First-principles data

Task: estimate the r2SCAN result for a defect pair of calcium substituting for gallium and fluorine substituting for nitrogen in GaN (charge +1) (remark: such values missed their lab check).
Answer: N 1s core-electron binding energy shift ΔCEBE referenced to defect-free bulk (initial-state model, mean of 2 atoms at a distance of 3.8 Å from the defect centre) 0.61 eV

Q: What does r2SCAN give for beryllium substituting for boron in hexagonal BN (at the measured lattice, charge -1) (remark: such values missed their lab check)?
A: The N 1s core-electron binding energy shift ΔCEBE referenced to defect-free bulk (initial-state model, mean of 3 atoms at a distance of 1.6 Å from the defect centre) is -2.52 eV, the N 1s core-electron binding energy shift ΔCEBE referenced to defect-free bulk (initial-state model, mean of 3 atoms at a distance of 2.9 Å from the defect centre) is -1.06 eV and the N 1s core-electron binding energy shift ΔCEBE referenced to defect-free bulk (initial-state model, mean of 2 atoms at a distance of 3.3 Å from the defect centre) is -0.57 eV.